SnGe10Si (P3m1), neutral V_Sn, 48-atom supercell, referenced to the pure elements; HSE06 (remark: doubtful: it includes the strain energy of another functional's geometry); formation energy E_f 2.24 eV
ordered WSe1.5Te0.5 (P-6m2), neutral Se_i, 48-atom supercell, referenced to the pure elements; vdW-DF2 (remark: doubtful: it includes the strain energy of another functional's geometry); formation energy E_f 2.95 eV
Ag2CdGeTe4 (I-4), neutral Ge-on-Cd antisite, 32-atom cell, from the pure elements; HSE06 (remark: doubtful: it includes the strain energy of another functional's geometry); formation energy E_f 1.87 eV
intermetallic Fe3PtNi8 (P2/m), neutral Fe_Ni (site 4 of 5), 24-atom supercell, referenced to the pure elements; HSE06 (remark: doubtful: it includes the strain energy of another functional's geometry); formation energy E_f 0.30 eV
intermetallic Sc2AgGa (P4/mmm), neutral Ag_Ga, 32-atom supercell, referenced to the pure elements; r2SCAN; formation energy E_f 0.83 eV
ordered GeS0.25Te0.75 (Cm), neutral V_S (site 1 of 2), 32-atom supercell, referenced to the pure elements; optB86b-vdW (remark: doubtful: it includes the strain energy of another functional's geometry); formation energy E_f 2.29 eV
lanthanum palladium gold antimonide (La2Pd3AuSb4) (P-4m2), neutral Au_La, 30-atom supercell, referenced to the pure elements; PBEsol (remark: doubtful: the cell's symmetry or starting geometry may have kept it from a lower structure); formation energy E_f 4.41 eV
In2Al5As6Sb (Cm), neutral As-on-Al antisite (site 2 of 5), 42-atom cell, from the pure elements; vdW-DF-cx (remark: doubtful: it includes the strain energy of another functional's geometry); formation energy E_f 2.19 eV
RhCuSiS4 (Imma), neutral Si_i, 56-atom supercell, referenced to the pure elements; r²SCAN+D3(BJ)-ATM+SOC (remark: doubtful: it includes the strain energy of another functional's geometry); formation energy E_f 2.92 eV
famatinite-type In3GaAs4 (I-42m), neutral In-on-Ga antisite, 32-atom cell, from the pure elements; PBEsol; formation energy E_f 0.24 eV
MnIr3 (I4/mmm), neutral B interstitial, 32-atom cell, Ir-rich; r2SCAN; formation energy E_f 1.05 eV
LiRbTeCl6 (P312), neutral Kr_i, 27-atom supercell, referenced to the pure elements; r²SCAN+D4; formation energy E_f 0.37 eV
ScPt5Si (P4/mmm), neutral Pt interstitial, 28-atom cell, from the pure elements; TM (remark: doubtful: it includes the strain energy of another functional's geometry); formation energy E_f 2.53 eV
GaAlB2P4 (Cm), neutral P vacancy (site 3 of 4), 32-atom cell, from the pure elements; PBEsol; formation energy E_f 3.73 eV
strontium calcium mercury phosphide (SrCaHgP2) (Cmc2_1), neutral Hg_Ca, 30-atom supercell, referenced to the pure elements; HSE06 (remark: doubtful: it includes the strain energy of another functional's geometry); formation energy E_f 3.26 eV
PuWC2 (Pnma), neutral Pu vacancy, 32-atom cell, from the pure elements; LDA (remark: doubtful: it includes the strain energy of another functional's geometry); formation energy E_f 6.21 eV
lanthanum nickel antimonide (La4Ni3Sb8) (Fmm2), neutral V_Sb (site 2 of 3), 30-atom supercell, referenced to the pure elements; BEEF-vdW (remark: doubtful: it includes the strain energy of another functional's geometry); formation energy E_f 1.07 eV
intermetallic Ti2Pt2Pd (P4/mbm), neutral V_Ti, 30-atom supercell, referenced to the pure elements; LDA (remark: doubtful: it includes the strain energy of another functional's geometry); formation energy E_f 3.59 eV
CaLaN4 (C2), neutral H interstitial, 24-atom cell, from the pure elements; PBEsol; formation energy E_f 0.54 eV
intermetallic Sc6PtSn2 (P31m), neutral Pt_i, 27-atom supercell, referenced to the pure elements; MACE-MPA-0 (machine-learned potential); formation energy E_f -0.91 eV
scandium titanium arsenide (Sc4TiAs5) (I4/m), neutral V_As (next to 4 Sc and 2 Ti), 40-atom supercell, referenced to the pure elements; r2SCAN; formation energy E_f 3.23 eV
Mg2Ir2Ga (P4/mbm), neutral Mg vacancy, 40-atom cell, from the pure elements; HSE06 (remark: doubtful: it includes the strain energy of another functional's geometry); formation energy E_f 2.55 eV
intermetallic La2YAg (C2/m), neutral Ag_i, 32-atom supercell, referenced to the pure elements; HSE06 (remark: doubtful: it includes the strain energy of another functional's geometry); formation energy E_f 0.33 eV
La3Ni8Au (Cm), neutral La vacancy (next to 4 La and 12 Ni), 36-atom cell, from the pure elements; PET-OMat-S (machine-learned potential); formation energy E_f 1.36 eV